DFT results

With HSEsol+SOC, we obtain for cubic ordered Ta0.5Nb0.5Mo (No. 216) (remark: doubtful: it includes the strain energy of another functional's geometry) an energy relative to the P4/mmm structure of 83.46 meV/atom.
Calculations on hexagonal Mg3BN3 (No. 194) with DFT-PBEsol yield an energy relative to the P4/mmm structure of -26.16 meV/atom.
Calculations on hexagonal ScHfN2 (No. 194) with DFT-HSE06 (remark: doubtful: it includes the strain energy of another functional's geometry) yield an energy relative to the P4/mmm structure of 87.86 meV/atom.
With WC, we obtain for orthorhombic TaPt (No. 63) (remark: doubtful: it includes the strain energy of another functional's geometry) an energy relative to the P4/mmm structure of 100.1 meV/atom.
With WC, we obtain for orthorhombic TiGa (No. 38) (remark: doubtful: it includes the strain energy of another functional's geometry) an energy relative to the P4/mmm structure of 70.66 meV/atom.
With HISS, we obtain for orthorhombic Ti2Ru (No. 63) (remark: doubtful: it includes the strain energy of another functional's geometry) an energy relative to the P4/mmm structure of -27.70 meV/atom.
Calculations on Nb3Ru (Pm-3n) with DFT-HSE06 (remark: doubtful: it includes the strain energy of another functional's geometry) yield an energy relative to the P4/mmm structure of 23.27 meV/atom.
With DFT-HSE06, we obtain for orthorhombic TaIr (No. 62) (remark: doubtful: it includes the strain energy of another functional's geometry) an energy relative to the P4/mmm structure of -14.26 meV/atom.
Calculations on rhombohedral ordered Sr0.5Ca0.5Te (No. 160) with PET-OMat-S (machine-learned potential) yield an energy relative to the P4/mmm structure of 49.81 meV/atom.
With DFT-HSE06, we obtain for cubic Ta3Ru (No. 223) (remark: doubtful: it includes the strain energy of another functional's geometry) an energy relative to the P4/mmm structure of 47.71 meV/atom.
With DFT-HSE06, we obtain for NiAu3 (I4/mmm) (remark: doubtful: it includes the strain energy of another functional's geometry) an energy relative to the P4/mmm structure of 36.94 meV/atom.
Calculations on Sr2SSe (R-3m) with DFT-PBEsol yield an energy relative to the P4/mmm structure of -8.64 meV/atom.